[LAK on r2SCAN geometries] InGaZnO4 quenched into the amorphous state at 3 K ps⁻¹, O atom (neighbours Zn at 2.04 Å (which has 4 O), Zn at 2.07 Å (5 O), In at 2.13 Å (5 O), In at 2.13 Å (6 O); 2.55 Å from the defect) at interstitial H (charge 0; as H on metal; nearest metals Zn at 1.7 Å, In at 2.4 Å, Ga at 2.5 Å, Ga at 2.6 Å and In at 3.0 Å) (remark: a learned potential made the glass; this form is never the stable one in HSE06): isotropic component of the ¹⁷O hyperfine tensor = -17.9 MHz, smallest-magnitude principal value of the ¹⁷O hyperfine tensor = -9.1 MHz, principal ¹⁷O hyperfine coupling constant of intermediate magnitude = -9.3 MHz, ¹⁷O hyperfine coupling Azz (largest-magnitude principal value) = -35.4 MHz
[ωB97M-V//r2SCAN+rVV10] a-SiO2 with an OH site density of 4.1 sites/nm², reaction OH* + BuPO3H2 → O2P(OH)Bu* + H2O (BuPO3H2 = butylphosphonic acid), surface cell area 1.45 nm² (remark: not checked against measurements; one patch of a glass that a learned potential made; the slab has a lower form): final-state energy with products adsorbed, relative to reactants at infinite separation = -1.29 eV, overall reaction energy, separated reactants to separated products = -0.88 eV, gaseous product desorption energy = 0.41 eV